crystal, symmetry, method, rise of pressure for each kelvin at fixed volume and 300 K by PBEsol [MPa/K]
δ′-LiAl3, Pm-3m, GGA-PBEsol, 3.64